Formula & Symmetry & System & Functional & Remark & Migration barrier (along [010]) [eV] & Upper bound on the migration barrier (in all three dimensions) [eV] & Top of the highest hop in which the guest moves (above the lowest guest-vacancy pair) [eV] \\
\hline
NiSi & Pnma & In migration by the vacancy mechanism, on Si's site, paired with a vacancy of Si, axes b < a < c & optB86b-vdW on r²SCAN geometries & not checked against measurements; an upper bound; activation energies built on it missed their lab check & 1.48 & 1.73 & 0.42 \\